Calculated properties

Q: What does DFT (r2SCAN) give for ScGe2 (Cmcm) (+1% biaxial strain in the (001) plane)?
A: The unit-cell parameter a is 3.913 Å, the b is 15.18 Å, the c lattice constant is 3.765 Å, the density ρ is 5.651 g cm⁻³, the nearest-neighbor distance averaged over all atoms is 2.684 Å and the minimum first-shell coordination distance d$_{min}$ of Sc is 2.809 Å.

Q: What does DFT (r2SCAN) give for ScInN$_2$ (I4$_1$/amd) (+0.75% (001) biaxial strain)?
A: The unit-cell parameter a is 4.639 Å, the c lattice constant is 9.079 Å, the density ρ is 6.385 g cm⁻³, the nearest-neighbor distance averaged over all atoms is 2.245 Å, the minimum first-shell coordination distance d$_{min}$ of Sc is 2.221 Å and the d$_{max}$ from Sc to its first coordination shell is 2.320 Å.

Task: estimate the DFT (r2SCAN) result for LiGaSeS (I2$_1$2$_1$2$_1$) (-1.5% (001) biaxial strain).
Answer: unit-cell parameter a 5.572 Å, b 5.700 Å, c lattice constant 10.74 Å, density ρ 3.656 g cm⁻³, nearest-neighbor distance averaged over all atoms 2.353 Å and d$_{max}$ from S to its first coordination shell 2.423 Å

Q: What does DFT (r2SCAN) give for 10H-SiC (P3m1) (external pressure of 4 GPa)?
A: The unit-cell parameter a is 3.061 Å, the c lattice constant is 25.04 Å, the density ρ is 3.277 g cm⁻³, the nearest-neighbor distance averaged over all atoms is 1.874 Å, the minimum first-shell coordination distance d$_{min}$ of Si is 1.873 Å and the d$_{max}$ from Si to its first coordination shell is 1.883 Å.
In the lab, SiC (10H, P3m1) at ambient pressure shows a = 3.08, c = 25.18 Å. In the lab, SiC (α, P63mc) at ambient pressure shows a density of 3190 kg/m³, or 3.19 g/cm³ (ceramic).

Task: estimate the DFT (r2SCAN) result for Rb$_2$K$_2$Sr$_3$CaSb$_4$ (Fmm2).
Answer: unit-cell parameter a 11.20 Å, b 11.21 Å, c lattice constant 16.86 Å, density ρ 3.261 g cm⁻³ and nearest-neighbor distance averaged over all atoms 3.356 Å

Q: What does r2SCAN+D3(BJ) give for Sb$_2$SSe$_2$ (C2/m)?
A: The unit-cell parameter a is 6.894 Å, the b is 3.978 Å, the c lattice constant is 9.787 Å, the density ρ is 5.519 g cm⁻³, the nearest-neighbor distance averaged over all atoms is 2.800 Å and the average bond length from Sb to its 6 closest atoms is 2.835 Å.

Q: What does DFT (r2SCAN) give for Zr$_2$Se (P4/nmm)?
A: The unit-cell parameter a is 3.781 Å, the c lattice constant is 9.059 Å, the density ρ is 6.705 g cm⁻³ and the nearest-neighbor distance averaged over all atoms is 2.796 Å.

Q: What does DFT-PBEsol give for Hf$_2$TiN (Immm)?
A: The unit-cell parameter a is 3.238 Å, the b is 4.075 Å, the c lattice constant is 9.632 Å, the density ρ is 10.95 g cm⁻³ and the nearest-neighbor distance averaged over all atoms is 2.123 Å.

Q: What does DFT (r2SCAN) give for Ti2TaSn (P4/mmm)?
A: The unit-cell parameter a is 3.421 Å, the c lattice constant is 6.183 Å, the density ρ is 9.075 g cm⁻³ and the nearest-neighbor distance averaged over all atoms is 2.848 Å.

Task: estimate the DFT (r2SCAN) result for RuIrGa2 (Fm-3m).
Answer: unit-cell parameter a 6.013 Å, density ρ 13.22 g cm⁻³ and nearest-neighbor distance averaged over all atoms 2.604 Å

Task: estimate the DFT (r2SCAN) result for SnSiO$_4$ (Cmmm) (external pressure of 15 GPa).
Answer: unit-cell parameter a 6.152 Å, b 6.294 Å, c lattice constant 2.909 Å, density ρ 6.216 g cm⁻³, nearest-neighbor distance averaged over all atoms 1.803 Å and minimum first-shell coordination distance d$_{min}$ of O 1.717 Å

Q: What does DFT (r2SCAN) give for BaTa$_2$O$_6$ (P$\bar{3}$1m) (-0.8% (0001) biaxial strain)?
A: The unit-cell parameter a is 5.318 Å, the c lattice constant is 5.724 Å, the density ρ is 7.049 g cm⁻³, the nearest-neighbor distance averaged over all atoms is 2.068 Å, the minimum first-shell coordination distance d$_{min}$ of Ta is 1.987 Å and the d$_{max}$ from Ta to its first coordination shell is 1.987 Å.
In the lab, unstrained BaTa2O6 (hexagonal, P6/mmm) shows a density of 7.65 g/cm³ (experimental density).

Q: What does DFT-PBEsol give for CaZnHg$_4$Se$_4$Te$_2$ (Cm) (external pressure of 4 GPa)?
A: The unit-cell parameter a is 7.433 Å, the b is 12.86 Å, the c lattice constant is 7.084 Å, the density ρ is 7.254 g cm⁻³, the nearest-neighbor distance averaged over all atoms is 2.545 Å and the ⟨d⟩ from the Ca site to its 4 NNs is 2.750 Å.

Task: estimate the DFT (r2SCAN) result for monoclinic BaBiO$_3$ (C2/m) (+2% (001) biaxial strain).
Answer: unit-cell parameter a 10.86 Å, b 6.274 Å, c lattice constant 6.179 Å, density ρ 7.731 g cm⁻³, nearest-neighbor distance averaged over all atoms 2.267 Å and minimum first-shell coordination distance d$_{min}$ of O 2.136 Å
Experimentally, BaBiO3 (perovskite, C2/m) has a = 4.354 Å (pseudo-cubic cell parameter of monoclinic crystal, powder x-ray diffraction, on the paper's own axes). Experimentally, unstrained BaBiO3 (orthorhombic) has a density of 7.88 g/cm³.

Task: estimate the DFT (r2SCAN) result for Ba$_2$Sb$_2$O$_5$ (P2$_1$/c).
Answer: unit-cell parameter a 7.212 Å, b 7.578 Å, c lattice constant 5.966 Å, density ρ 6.120 g cm⁻³, nearest-neighbor distance averaged over all atoms 2.120 Å and angle between the a and c axes of the conventional cell 95.44 deg

Q: What does DFT (r2SCAN) give for Ga$_3$AlN$_3$As (Pm)?
A: The unit-cell parameter a is 5.480 Å, the b is 3.348 Å, the c lattice constant is 5.909 Å, the density ρ is 5.409 g cm⁻³, the nearest-neighbor distance averaged over all atoms is 1.997 Å and the angle between the a and c axes of the conventional cell is 91.31 deg.

Q: What does DFT (r2SCAN) give for zinc-blende InP (F$\bar{4}$3m)?
A: The unit-cell parameter a is 5.904 Å, the density ρ is 4.706 g cm⁻³, the nearest-neighbor distance averaged over all atoms is 2.556 Å and the average bond length from P to its 4 closest atoms is 2.556 Å.
In experiments on it, a = 5.869 Å (cubic) and the density is 4787 kg/m³, or 4.787 g/cm³ (cubic -43m).

Q: What does DFT (r2SCAN) give for NaScPb$_2$O$_6$ (R3)?
A: The unit-cell parameter a is 5.586 Å, the c lattice constant is 14.74 Å, the density ρ is 7.231 g cm⁻³, the nearest-neighbor distance averaged over all atoms is 2.131 Å and the average bond length from Pb to its 6 closest atoms is 2.201 Å.

Q: What does DFT (r2SCAN) give for Ta$_5$V (P4/mmm)?
A: The unit-cell parameter a is 3.254 Å, the c lattice constant is 9.804 Å, the density ρ is 15.29 g cm⁻³, the nearest-neighbor distance averaged over all atoms is 2.803 Å, the minimum first-shell coordination distance d$_{min}$ of Ta is 2.757 Å and the d$_{max}$ from Ta to its first coordination shell is 3.383 Å.

Q: What does DFT (r2SCAN) give for Sr$_2$Ge (Fm$\bar{3}$m) (uniaxially strained by -1.5% along [111])?
A: The unit-cell parameter a is 7.633 Å, the density ρ is 3.703 g cm⁻³, the nearest-neighbor distance averaged over all atoms is 3.271 Å, the minimum first-shell coordination distance d$_{min}$ of Ge is 3.271 Å, the d$_{max}$ from Ge to its first coordination shell is 3.316 Å and the mean transverse strain ε$_{trans}$ is 0.435 %.

Q: What does r2SCAN+D3(BJ) give for InSbSe$_3$ (Cmc2$_1$) (uniaxially strained by -1.5% along [100])?
A: The unit-cell parameter a is 3.892 Å, the b is 19.92 Å, the c lattice constant is 6.865 Å, the density ρ is 5.910 g cm⁻³, the nearest-neighbor distance averaged over all atoms is 2.712 Å and the minimum first-shell coordination distance d$_{min}$ of Se is 2.685 Å.
Measurements on unstrained InSbSe3 (α, orthorhombic) find a density of 6.16 g/cm³.

Task: estimate the r2SCAN+D3(BJ) result for Ti$_2$SnAsTe$_2$ (P$\bar{4}$m2).
Answer: unit-cell parameter a 3.916 Å, c lattice constant 8.148 Å, density ρ 7.238 g cm⁻³, nearest-neighbor distance averaged over all atoms 2.854 Å and average bond length from Sn to its 8 closest atoms 2.812 Å

Task: estimate the DFT (r2SCAN) result for MoAl4 (I4/m).
Answer: unit-cell parameter a 6.556 Å, c lattice constant 3.508 Å, density ρ 4.491 g cm⁻³ and nearest-neighbor distance averaged over all atoms 2.662 Å
As measured, MoAl4 (Cm) has a density of 4.287 g/cm³ (X-ray).

Q: What does hybrid DFT (HSE06) give for Ca$_2$Cd$_3$Se$_4$Te (Cm) (uniaxially strained by +1.5% along [100])?
A: The unit-cell parameter a is 13.31 Å, the b is 5.869 Å, the c lattice constant is 9.301 Å, the density ρ is 5.568 g cm⁻³, the nearest-neighbor distance averaged over all atoms is 2.829 Å and the minimum first-shell coordination distance d$_{min}$ of Cd is 2.726 Å.

Q: What does hybrid DFT (HSE06) give for LiCd$_2$GaS$_4$ (I$\bar{4}$2m) (-1.5% (001) biaxial strain)?
A: The unit-cell parameter a is 5.667 Å, the c lattice constant is 11.23 Å, the density ρ is 3.956 g cm⁻³, the nearest-neighbor distance averaged over all atoms is 2.370 Å, the d$_{max}$ from S to its first coordination shell is 2.530 Å and the out-of-plane strain normal to (001) is 1.931 %.

Q: What does DFT-PBEsol give for Mg$_2$CdZnO$_4$ (R3m) (uniaxially strained by +2% along [0001])?
A: The unit-cell parameter a is 3.050 Å, the c lattice constant is 31.12 Å, the density ρ is 5.771 g cm⁻³, the nearest-neighbor distance averaged over all atoms is 2.155 Å, the minimum first-shell coordination distance d$_{min}$ of O is 2.115 Å and the d$_{max}$ from O to its first coordination shell is 2.339 Å.

Task: estimate the DFT (r2SCAN) result for GeSn$_4$C (Cm) (external pressure of 3 GPa).
Answer: unit-cell parameter a 13.59 Å, b 4.066 Å, c lattice constant 5.899 Å, density ρ 6.287 g cm⁻³, nearest-neighbor distance averaged over all atoms 2.276 Å and minimum first-shell coordination distance d$_{min}$ of Ge 1.967 Å

Q: What does DFT (r2SCAN) give for InGa$_5$N$_6$ (P3m1)?
A: The unit-cell parameter a is 3.238 Å, the c lattice constant is 15.91 Å, the density ρ is 6.293 g cm⁻³ and the nearest-neighbor distance averaged over all atoms is 1.957 Å.

Task: estimate the hybrid DFT (HSE06) result for MgSe$_2$ (R$\bar{3}$m) (+1.2% (0001) biaxial strain).
Answer: unit-cell parameter a 4.234 Å, c lattice constant 14.65 Å, density ρ 3.991 g cm⁻³, nearest-neighbor distance averaged over all atoms 2.494 Å, minimum first-shell coordination distance d$_{min}$ of Se 2.366 Å and d$_{max}$ from Se to its first coordination shell 2.366 Å

Task: estimate the r2SCAN+D3(BJ) result for HfTeSe (C2/m) (+0.75% (100) biaxial strain).
Answer: unit-cell parameter a 14.49 Å, b 3.900 Å, c lattice constant 6.731 Å, density ρ 7.449 g cm⁻³, nearest-neighbor distance averaged over all atoms 2.742 Å and minimum first-shell coordination distance d$_{min}$ of Te 2.895 Å

Task: estimate the hybrid DFT (HSE06) result for NaAgGa$_2$Te$_4$ (I$\bar{4}$) (-1.5% (001) biaxial strain).
Answer: unit-cell parameter a 6.558 Å, c lattice constant 12.04 Å, density ρ 5.009 g cm⁻³, nearest-neighbor distance averaged over all atoms 2.699 Å, minimum first-shell coordination distance d$_{min}$ of Te 2.627 Å and d$_{max}$ from Te to its first coordination shell 2.975 Å

Task: estimate the r2SCAN+rVV10 result for Sn$_3$Ge$_3$Se$_2$Te$_4$ (Cm) (external pressure of 4.5 GPa).
Answer: unit-cell parameter a 21.52 Å, b 4.147 Å, c lattice constant 7.292 Å, density ρ 6.713 g cm⁻³, nearest-neighbor distance averaged over all atoms 2.831 Å and minimum first-shell coordination distance d$_{min}$ of Ge 2.808 Å